First-principles data

With HSE06 with spin-orbit coupling where it matters, at 300 K, we obtain for ZnSO4 (Pna21) an electron density-of-states effective mass (HSE06) of 0.48 m0.

Calculations on In3SbAsP (Cm) (carriers: electrons) with HSE06 with spin-orbit coupling where it matters, at 300 K yield an electron density-of-states effective mass (HSE06) of 0.04 m0.

Calculations on Ga2Al5IrO12 (P-1) with HSE06 with spin-orbit coupling where it matters, at 300 K yield an electron density-of-states effective mass (HSE06) of 0.38 m0.

With HSE06 with spin-orbit coupling where it matters, at 300 K, we obtain for Ga2Ge2O7 (C2/c) (carriers: electrons) an electron density-of-states effective mass (HSE06) of 0.33 m0.

Calculations on In4(P2O7)3 (C2) (carriers: electrons) with HSE06 with spin-orbit coupling where it matters, at 300 K yield an electron density-of-states effective mass (HSE06) of 0.48 m0.

Calculations on YInTe2 (R-3m) (carriers: both) with HSE06 with spin-orbit coupling where it matters, at 300 K yield an electron density-of-states effective mass (HSE06) of 2.22 m0 and a density of states effective mass of holes calculated with the HSE06 hybrid functional of 0.16 m0.

With HSE06 with spin-orbit coupling where it matters, at 300 K, we obtain for Sr6Si2O9Te (Fm-3m) an electron density-of-states effective mass (HSE06) of 0.45 m0.

Calculations on BaMg2ZnGa2Ge2O10F2 (C2) (carriers: electrons) with HSE06 with spin-orbit coupling where it matters, at 300 K yield an electron density-of-states effective mass (HSE06) of 0.41 m0.